Calculated properties

A 2D sheet of InSbSe₃ in R3m (1 layer thick) was studied in PBE+D4, where its heat of formation equals -0.33 eV/atom.
Within SevenNet-0 (machine-learned potential), Ga2ScAlO6 in P1 is found to have a heat of formation of -2.55 eV/atom.